A neutral tantalum-site vacancy (V_Ta) in tetragonal intermetallic TaPd9Ga2 (P4/mmm) (supercell of 48 atoms) was studied in DFT (r2SCAN), where its mean radial displacement of the defect's first coordination shell (positive outward) equals 0.038 Å and its maximum atomic displacement in the host lattice equals 0.287 Å.
hexagonal V4AuSiC2 (P-6m2) was studied in SevenNet-l3i5 (machine-learned potential), where its mean atomic volume equals 12.0 A^3/atom.
Within DFT (r2SCAN), vanadium substituting for tantalum in tetragonal intermetallic TiTaMo2 (P4/mmm) (substitution level 1/8) is found to have a ΔE_sub of 0.24 eV.
Within DFT (LDA), bismuth substituting for tellurium (Bi_Te) (site 3 of 4) in a sheet of Hf5Se6Te4 (substitution level 1/8) is found to have an E_vac − E_F of 5.23 eV.